Computed values

We ran PBEsol on V8Cd (I4/mmm, #139) and found that its density of states within about 0.2 eV of the Fermi level is 1.298 states/eV per atom. We ran TM on Nb2Ni (Fmmm, #69) and found that its density of states within about 0.2 eV of the Fermi level is 0.815 states/eV per atom and its mean Fermi velocity is 4.256 10⁵ m/s. When GaSnBi (I4mm, #107) is calculated with optB88-vdW, the density of states within about 0.2 eV of the Fermi level is 0.517 states/eV per atom and the mean Fermi velocity is 10.71 10⁵ m/s. We ran PBEsol on Ta2PdSb3 (P-4m2, #115) and found that its density of states within about 0.2 eV of the Fermi level is 0.661 states/eV per atom, its shear modulus (Hill average) is 62.51 GPa, its Young's modulus (Hill average) is 164.2 GPa, its elastic constant C11 is 192.4 GPa, its elastic constant C12 is 131.3 GPa and its elastic constant C13 is 105.9 GPa. When PbPd6Bi (P4/mmm) is calculated with rMS-RPBEl (remark: doubtful), the density of states within about 0.2 eV of the Fermi level is 0.450 states/eV per atom. We ran LDA on ZrFeCo4 (F-43m) (-1.2% biaxial strain in the (001) plane) and found that its density of states within about 0.2 eV of the Fermi level is 1.179 states/eV per atom, its spin polarisation near the Fermi level is -51.74 %, its largest spin moment on one atom is 2.701 μB, its magnetocrystalline anisotropy (positive for an easy axis) is 0.008 meV/atom, its magnetocrystalline anisotropy per volume (positive for an easy axis) is 0.109 MJ/m³ and its orbital moment of the most magnetic element is 0.071 μB. We ran r2SCAN on FeAuSb4 (P2/m, #10) (biaxially strained by -3% in the (001) plane) and found that its density of states within about 0.2 eV of the Fermi level is 0.369 states/eV per atom, its energy relative to the unstrained cell is 26.95 meV/atom and its mean in-plane stress, positive in tension is -6.626 GPa. We ran OFR2 on V5Pd (P4/mmm, #123) (biaxially strained by +1.6% in the (001) plane) and found that its density of states within about 0.2 eV of the Fermi level is 1.103 states/eV per atom. We ran r2SCAN on ordered EuZnGe0.5Sn0.5 (P-6m2, #187) (remark: doubtful: it relaxed to a cell whose proportions differ from the given one's by over 8%) and found that its density of states within about 0.2 eV of the Fermi level is 0.978 states/eV per atom, its spin polarisation near the Fermi level is 94.94 %, its shear modulus (Hill average) is 35.43 GPa, its Young's modulus (Hill average) is 85.62 GPa, its elastic constant C11 is 123.5 GPa and its elastic constant C12 is 27.76 GPa. When TaNbPd (P4/nmm, #129) is calculated with LDA, the density of states within about 0.2 eV of the Fermi level is 0.773 states/eV per atom. When HgGaSe2 (I4/mcm, #140) (under 2 GPa pressure) is calculated with GAM, the density of states within about 0.2 eV of the Fermi level is 0.494 states/eV per atom. When BaCuAlH6 (F-43m, #216) is calculated with LDA, the density of states within about 0.2 eV of the Fermi level is 0.082 states/eV per atom. When HfPd4Al3 (R-3m, #166) (biaxially strained by -3% in the (0001) plane) is calculated with MS-B86bl, the density of states within about 0.2 eV of the Fermi level is 0.523 states/eV per atom. We ran PBEsol on BaAg2Si (R3m, #160) (with the lattice vectors of BaCu2Si) and found that its density of states within about 0.2 eV of the Fermi level is 0.570 states/eV per atom and its mean Fermi velocity is 4.945 10⁵ m/s. We ran HSE06 on Hf3Mn2Pd (P4/mmm) (remark: doubtful: the average over energy may be far from the value at the Fermi level itself, and can even change the other way) and found that its density of states within about 0.2 eV of the Fermi level is 0.153 states/eV per atom. We ran MS-PBEl on NbNiGe (P4/nmm, #129) and found that its density of states within about 0.2 eV of the Fermi level is 0.837 states/eV per atom. When InSe (I4/mmm, #139) (biaxially strained by -3% in the (110) plane) is calculated with r2SCAN+D3(BJ), the density of states within about 0.2 eV of the Fermi level is 0.042 states/eV per atom. We ran PBEsol on La2Pd3CuGa4 (P-4m2) (remark: doubtful) and found that its density of states within about 0.2 eV of the Fermi level is 0.627 states/eV per atom. We ran HISS on Sc5SiS4 (I4/m) and found that its density of states within about 0.2 eV of the Fermi level is 0.336 states/eV per atom. When NiZrGeAs (P4/nmm, #129) (+2.25% [110]/[001] shear strain) is calculated with LDA, the density of states within about 0.2 eV of the Fermi level is 0.806 states/eV per atom and the largest spin moment on one atom is 0.000 μB. We ran PBEsol on TiVCrN3 (P3m1, #156) (remark: doubtful) and found that its density of states within about 0.2 eV of the Fermi level is 0.554 states/eV per atom and its largest spin moment on one atom is 2.117 μB. We ran LDA on Ni5CdP (P4/mmm, #123) (with the lattice vectors of Ni5InP) and found that its density of states within about 0.2 eV of the Fermi level is 0.747 states/eV per atom. We ran r2SCAN on Lu2IrCo (P4/mmm) and found that its density of states within about 0.2 eV of the Fermi level is 0.367 states/eV per atom, its mean Fermi velocity is 5.926 10⁵ m/s, its spin polarisation near the Fermi level is 2.27 % and its largest spin moment on one atom is 1.318 μB. When NbSnPtTe6 (R3, #146) (biaxially strained by -2% in the (0001) plane) is calculated with optB88-vdW, the density of states within about 0.2 eV of the Fermi level is 0.551 states/eV per atom.